Computed values

According to ωB97M-V//ωB97X-D3(BJ), the gas-phase dissociation ClNO → NCl + O (remark: not checked against measurements) has a ΔE_diss(0 K) of 5.27 eV.